Calculated properties

Formula	Theory	Remark	Length of the reacting Rh–Cl bond in the first reactant [angstrom]	Mayer bond order of the reacting Rh-Cl bond in the first reactant	Hirshfeld charge of Rh in the first reactant [e]
RhCl3 + CH3SH → Rh(CH3S)Cl2 + HCl (gas-phase protonolysis)	ωB97X-D3(BJ)	a ground state's spin is unsure	2.16	1.09	0.47